Calculated properties

| Crystal | Method | Energy relative to the P63/mmc phase [meV per atom] |
|---|---|---|
| rocksalt BN | LDA | 1642 |